Simulation summary

Task: estimate the DD-PBE0 on HSE06 geometries result for the Ga–Al complex (Ga(Si)–Al(Si)) in quartz (silicon(IV) oxide) (space group P3_221) (charge -1, spin 1/2, about C1 symmetry, nucleus: O with 1 Al at 1.82 Å and 1 Ga at 1.90 Å, with the most spin).
Answer: isotropic ¹⁷O hyperfine constant A_iso -59.7 MHz, anisotropic ¹⁷O hyperfine coupling constant b (A∥ = a + 2b) -138 MHz, quadrupolar coupling constant χ of oxygen-17 -15.8 MHz and Voronoi spin population of the atom 0.958 electrons

Q: What does r²SCAN on HSE06 geometries give for F on O's site next to a vacancy of O in α-quartz GeO2 (space group P3121) (charge 0, spin 1/2, about C1 symmetry, nucleus: O with 2 Ge at 1.73 to 1.78 Å, 1.78 Å from the atom with the most spin, the lower in isotropic coupling's size of 2 such) (remark: this charge is never the stable one; in a test radical the isotropic part was over 25% off the all-electron value)?
A: The isotropic ¹⁷O hyperfine constant A_iso is -29.6 MHz and the anisotropic ¹⁷O hyperfine coupling constant b (A∥ = a + 2b) is -8.25 MHz.

Q: What does PBEsol on HSE06 geometries give for the Sn–Si complex (Sn(Hf)–Si(Hf)) in m-hafnium(IV) oxide (charge -1, spin 1/2, about C1 symmetry, nucleus: O with 3 Hf at 2.16 to 2.21 Å, 1 Sn at 2.28 Å and 1 O at 2.48 Å, 2.28 Å from the atom with the most spin) (remark: this charge is never the stable one)?
A: The isotropic ¹⁷O hyperfine constant A_iso is -102 MHz, the anisotropic ¹⁷O hyperfine coupling constant b (A∥ = a + 2b) is -16.2 MHz, the quadrupolar coupling constant χ of oxygen-17 is -1.45 MHz and the Voronoi spin population of the atom is 0.120 electrons.

Task: estimate the HSE06 result for the Ga–Ag complex (Ga(Zn)–Ag(Zn)) in zincite (zinc monoxide) (charge +1, spin 1/2, about C1 symmetry, nucleus: O with 3 Zn at 1.97 to 1.99 Å and 1 Ag at 2.15 Å, 2.15 Å from the atom with the most spin).
Answer: isotropic ¹⁷O hyperfine constant A_iso -51.2 MHz, anisotropic ¹⁷O hyperfine coupling constant b (A∥ = a + 2b) -36.2 MHz, quadrupolar coupling constant χ of oxygen-17 -3.66 MHz, asymmetry of the EFG tensor 0.06, Voronoi spin population of the atom 0.216 electrons and PAW-sphere s spin population of the atom 0.008 electrons

Task: estimate the PBEsol on HSE06 geometries result for the Na–Li complex (Na(Mg)–Li(Mg)) in rock salt magnesium monoxide (charge 0, spin 1, about C2v symmetry, nucleus: O with 5 Mg at 2.07 to 2.13 Å and 1 Li at 2.11 Å, 3.02 Å from the atom with the most spin, mean of 2 alike) (remark: HSE06, which gave the structure, may spread the hole too far).
Answer: isotropic ¹⁷O hyperfine constant A_iso -2.15 MHz, anisotropic ¹⁷O hyperfine coupling constant b (A∥ = a + 2b) -5.14 MHz, quadrupolar coupling constant χ of oxygen-17 -1.10 MHz and Voronoi spin population of the atom 0.098 electrons

Q: What does PBEsol on HSE06 geometries give for a vanadium dopant on a La site in A-lanthanum sesquioxide (charge +1, spin 1/2, about Cs symmetry, nucleus: O with 1 V at 1.86 Å and 3 La at 2.56 to 2.62 Å, 1.86 Å from the atom with the most spin)?
A: The isotropic ¹⁷O hyperfine constant A_iso is 2.29 MHz, the anisotropic ¹⁷O hyperfine coupling constant b (A∥ = a + 2b) is -8.63 MHz, the quadrupolar coupling constant χ of oxygen-17 is -1.52 MHz and the Voronoi spin population of the atom is 0.048 electrons.

Task: estimate the HSE06 result for the Cu–Ca complex (Cu(i)–Ca(Al)) in α-aluminum(III) oxide (space group R-3c) (charge -1, spin 1/2, about C3 symmetry, nucleus: O with 4 Al at 1.85 to 1.99 Å, 3.45 Å from the atom with the most spin, mean of 3 alike) (remark: this charge is never the stable one).
Answer: isotropic ¹⁷O hyperfine constant A_iso -6.06 MHz, anisotropic ¹⁷O hyperfine coupling constant b (A∥ = a + 2b) -0.44 MHz, quadrupolar coupling constant χ of oxygen-17 2.62 MHz, asymmetry of the EFG tensor 0.42, Voronoi spin population of the atom 0.004 electrons and PAW-sphere s spin population of the atom 0.001 electrons

Task: estimate the DD-PBE0 on HSE06 geometries result for Co on Hf's site in HfSiO4 (space group I41/amd) (charge -1, spin 2, about C2v symmetry, nucleus: O with 1 Si at 1.63 Å, 1 Co at 2.03 Å and 1 Hf at 2.23 Å, 2.03 Å from the atom with the most spin, mean of 2 alike).
Answer: isotropic ¹⁷O hyperfine constant A_iso -16.9 MHz, anisotropic ¹⁷O hyperfine coupling constant b (A∥ = a + 2b) -2.73 MHz and Voronoi spin population of the atom 0.083 electrons

Task: estimate the DD-PBE0 on HSE06 geometries result for Au on Ga's site in β-Ga2O3 (space group C2/m) (charge -1, spin 1/2, on the Ga site with 6 O at a mean 2.00 Å, about C1 symmetry, nucleus: O with 2 Ga at 1.81 to 1.91 Å and 1 Au at 2.15 Å, 2.15 Å from the atom with the most spin).
Answer: isotropic ¹⁷O hyperfine constant A_iso -66.9 MHz, anisotropic ¹⁷O hyperfine coupling constant b (A∥ = a + 2b) -21.2 MHz, quadrupolar coupling constant χ of oxygen-17 5.35 MHz and Voronoi spin population of the atom 0.123 electrons

Q: What does DD-PBE0 on HSE06 geometries give for a Ta dopant on a Hf site (Ta(Hf)) in hafnium zirconate (space group Pc) (polar orthorhombic phase, Hf and Zr in alternate (001) planes, charge -2, spin 1/2, about C1 symmetry, nucleus: O with 1 Hf at 2.06 Å, 2 Zr at 2.07 to 2.51 Å and 1 Ta at 2.10 Å, 2.1 Å from the atom with the most spin) (remark: this charge is never the stable one)?
A: The isotropic ¹⁷O hyperfine constant A_iso is -0.05 MHz, the anisotropic ¹⁷O hyperfine coupling constant b (A∥ = a + 2b) is -4.51 MHz, the quadrupolar coupling constant χ of oxygen-17 is -1.32 MHz and the Voronoi spin population of the atom is 0.052 electrons.

Q: What does r²SCAN on HSE06 geometries give for the Ti–F complex (Ti(Zr)–F(O)) in monoclinic zirconium(IV) oxide (charge -1, spin 1, on the O site with 3 Zr at a mean 2.09 Å, about C1 symmetry, nucleus: O with 2 Zr at 1.99 to 2.07 Å and 1 Ti at 2.14 Å, 2.14 Å from the atom with the most spin) (remark: in a test radical the isotropic part was over 25% off the all-electron value)?
A: The isotropic ¹⁷O hyperfine constant A_iso is 1.44 MHz and the anisotropic ¹⁷O hyperfine coupling constant b (A∥ = a + 2b) is 0.37 MHz.

Task: estimate the HSE06 result for a Tc dopant on a Ti site (Tc(Ti)) in antiferrodistortive strontium titanium trioxide (charge +2, spin 1/2, about C1 symmetry, nucleus: O with 1 Ti at 1.96 Å, 1 Tc at 1.98 Å and 2 Sr at 2.73 to 2.75 Å, 1.98 Å from the atom with the most spin) (remark: some of the distortion may be the host's own).
Answer: isotropic ¹⁷O hyperfine constant A_iso -1.65 MHz, anisotropic ¹⁷O hyperfine coupling constant b (A∥ = a + 2b) -7.96 MHz, quadrupolar coupling constant χ of oxygen-17 -3.08 MHz, asymmetry of the EFG tensor 0.17, Voronoi spin population of the atom 0.052 electrons and p-projected spin magnetization within the atom's PAW sphere 0.033 electrons

Task: estimate the PBEsol on HSE06 geometries result for a Mn dopant on a Sn site (Mn(Sn)) in rutile tin(IV) oxide (charge -1, spin 2, about C2h symmetry, nucleus: O with 2 Sn at 2.04 Å and 1 Mn at 2.05 Å, 2.05 Å from the atom with the most spin, mean of 2 alike).
Answer: isotropic ¹⁷O hyperfine constant A_iso -12.8 MHz, anisotropic ¹⁷O hyperfine coupling constant b (A∥ = a + 2b) 0.36 MHz, quadrupolar coupling constant χ of oxygen-17 6.49 MHz and Voronoi spin population of the atom 0.031 electrons

Task: estimate the HSE06 result for La on Zr's site next to La on Zr's site in ZrSiO4 (space group I41/amd) (charge +2, spin 2, about C2 symmetry, nucleus: O with 1 Si at 1.60 Å, 1 Zr at 2.15 Å and 1 La at 2.46 Å, 2.4 Å from the atom with the most spin, mean of 2 alike) (remark: the defect's images may have set the spin's place).
Answer: isotropic ¹⁷O hyperfine constant A_iso -1.71 MHz, anisotropic ¹⁷O hyperfine coupling constant b (A∥ = a + 2b) -4.70 MHz, quadrupolar coupling constant χ of oxygen-17 3.67 MHz, asymmetry of the EFG tensor 0.50, Voronoi spin population of the atom 0.104 electrons and PAW-sphere s spin population of the atom 0.002 electrons

Q: What does PBEsol on HSE06 geometries give for a Pd dopant on a Ti site (Pd(Ti)) in rutile titanium(IV) oxide (charge +2, spin 1, about Cs symmetry, nucleus: O with 3 Ti at 1.91 to 2.04 Å, 2.76 Å from the atom with the most spin, mean of 4 alike) (remark: a lower, rearranged state exists)?
A: The isotropic ¹⁷O hyperfine constant A_iso is -1.03 MHz, the anisotropic ¹⁷O hyperfine coupling constant b (A∥ = a + 2b) is -2.64 MHz, the quadrupolar coupling constant χ of oxygen-17 is 0.90 MHz and the Voronoi spin population of the atom is 0.033 electrons.